Computed values

Calculations on a (0001) slab of β-silicon nitride (7.3 Å thick layer) with r2SCAN+D4 yield an EA of 3.78 eV. When Si3N4 (amorphous) is measured, the electron affinity is 2.1 eV. With MACE-MPA-0 (machine-learned potential), we obtain for KTl2Bi3S6 (C2/m) an average volume per atom of 28.0 Å³/atom. Calculations on AgPb (Pm-3m) with LDA yield a D(E) averaged from about 0.4 eV below to about 0.4 eV above EF of 0.319 states/eV per atom and a mixing energy relative to Pb and Ag in the Im-3m structure of 110.8 meV atom⁻¹. Calculations on substitutional In on the Sn site (InSn) in Hf2CSn MAX phase (1 in every 8 substituted) with LDA (remark: doubtful: it includes the strain energy of another functional's geometry) yield a ΔE_sub of 0.15 eV. With PBEsol, we obtain for LuGaO3 (C2/m) an electron band mass of 0.34 m_e. With PBEsol, we obtain for CdTaVO6 (Cm) an average volume per atom of 12.5 Å³/atom. With PET-OMat-S (machine-learned potential), we obtain for the (001) surface of Li9Al4 (C2/m) (10.3 Å film) a γ_surf of 0.66 J m-2. Calculations on a neutral N monovacancy (VN) (next to 6 Sc) in ordered Sc0.75Al0.25N (Pm-3m) (32-atom supercell, elemental reference states) with PET-OMAD-S (machine-learned potential) yield a formation enthalpy of 4.20 eV. With LDA, we obtain for a (110) slab of cubic mercury telluride (F-43m) (9.2 Å thick layer) (remark: doubtful: it includes the strain energy of another functional's geometry) a γ_surf of 0.28 J m-2. With rev-vdW-DF2, we obtain for a 2D slab of MgGeSi2O6 (R3) (1-layer-thick film) an avg. NN distance rNN of 1.823 Å, a thickness d from the bottommost to the topmost atom of 3.431 Å and an a-axis length of 4.764 Å. With PBEsol, we obtain for a neutral Cu interstitial (Cu(i)) in Sn5Si (P-3m1) (in the tin-rich limit, using a cell of 36 atoms) (remark: doubtful) a formation enthalpy of 0.92 eV. With PBE, we obtain for a neutral N interstitial in TaNbN2 (Pmma) (32-atom cell) a D(E) averaged from about 0.4 eV below to about 0.4 eV above EF of 0.236 states/eV per atom.